Calculated properties

When He hopping between interstitial positions in orthorhombic ZrSi2 (Cmcm, No. 63) (at the top of the highest barrier on the 3D diffusion pathway, 1 Zr and 2 Si neighboring He) is calculated with r2SCAN meta-GGA, the lower vibrational energy ħω of He perpendicular to the migration path (host atoms fixed) is 87 meV and the higher vibrational energy ħω of He perpendicular to the migration path (host atoms fixed) is 114 meV. When the Si-N cleavage reaction in the SiN_x wet etch by aqueous HF (model cluster Si(NH2)3-NH2) (associative pathway, 4 additional explicit waters, etchant concentration 1 mol/L) is calculated with DLPNO-CCSD(T)/CBS//B3LYP-D4 plus ωB97M-V/SMD solvation (remark: this method missed its lab check), the G(reactant complex) − G(separated reactants) at 25 °C is 3.4 kJ mol⁻¹, the G(TS1) − G(separated reactants) for Si–F formation at 25 °C is 18.2 kJ mol⁻¹, the free energy of the adduct intermediate relative to the isolated reactants at 25 °C is -46.8 kJ mol⁻¹, the ΔG_TS2 relative to the free reactants (Si-N breaking, T = 25 °C) is -28.3 kJ mol⁻¹ and the G_rel of the product complex (25 °C, reference: infinitely separated reactants) is -97.1 kJ mol⁻¹. We ran r2SCAN with a full core hole on an O atom (neighbours Ga at 1.86 Å (which has 4 O), Ga at 1.93 Å (4 O), Ga at 1.94 Å (4 O); 2.1 Å from the defect) at an O vacancy (charge +2; the missing O was bonded to 3 Ga; nearest metals Ga at 2.0 Å, Ga at 2.2 Å, Ga at 2.3 Å, Ga at 3.2 Å and Ga at 3.9 Å) in amorphous In-Ga oxide (In:Ga = 1:5) (1 eV broadening, energy scale calibrated to ZnO's measured peak) (remark: such values missed their lab check; a learned potential made the glass) and found that its onset energy of the oxygen K-edge NEXAFS spectrum at the 0.25 Mb level is 532.70 eV, its normalized first moment of the O K-edge XAS spectrum over 528–548 eV is 538.67 eV, its E_peak (O K-edge XAS, peak 1 of 3) is 534.2 eV, its position of the 2nd of 3 oxygen K-edge absorption peaks is 536.8 eV and its O K-edge photoabsorption peak location (no. 3 of 3) is 545.9 eV. When O vacancy with 2 added H atoms near the amorphous HfO2/amorphous InGaZnO4 interface (2.0 Å into the a-InGaZnO4 from interface 2) is calculated with TASK (remark: one site in one model; shallow levels aren't counted; the passivant doesn't stay bonded at the defect), the stable charge state q at EF = EV (amorphous InGaZnO4) is 4 e and the stable charge state at the CBM of amorphous InGaZnO4 is 2 e. When the reaction CH3CH2I* → CH2CH2I* + H* on Ru(0001) precovered with 2.9 PF3 per nm² (1.02 nm² cell) is calculated with r2SCAN+rVV10//rev-vdW-DF2 (remark: the same calculation in rev-vdW-DF2 missed its lab check on clean surfaces' barriers; an adsorbed state may be short-lived), the reverse activation barrier from the separately adsorbed products is 1.10 eV. When N on Si's site with added H near the interface of SiO2 on Si0.75Ge0.25(001) strained to Si (d_int = 8.1 Å (in Si0.75Ge0.25, from interface #1)) is calculated with r2SCAN meta-GGA (remark: one site in one model; the passivant doesn't stay bonded at the defect; this method missed its lab check), the length of the Si-H bond, charge 0 is 1.475 Å, the harmonic-approximation Si-H stretch wavenumber ν̃ at q = 0 is 2227 cm-1, the anharmonic Si-H stretch vibration wavenumber, q = 0 is 2119 cm-1, the Si-D stretch frequency in the harmonic approximation, charge state 0 is 1603 cm-1 and the anharmonically corrected Si-D stretch wavenumber for charge state 0 is 1548 cm-1. We ran RPBE on an ordered alloy with O on 1 of 16 Ge sites in Ge (Fd-3m) (neutral Ge15O cell of symmetry Imm2) and found that its mean lattice parameter ⟨a⟩ (host-cell basis) is 5.897 Å, its mean lattice constant b of the host's cell is 5.760 Å, its average c-axis length normalized to the host unit cell is 5.760 Å and its average unit-cell angle α referred to the host lattice is 88.69 deg. We ran r2SCAN-D4//ωB97X-D3(BJ) on the reactant complex of the gas-phase silylation Cu(dmap)2 + SiHCl3 → Cu(SiCl3)(dmap) + Hdmap (doublet; Hdmap: 1-dimethylamino-2-propanol, dmap: 1-dimethylamino-2-propoxide) (remark: not checked against measurements) and found that its enthalpy at 298 K with respect to the infinitely separated reactants is -21.8 kJ mol⁻¹.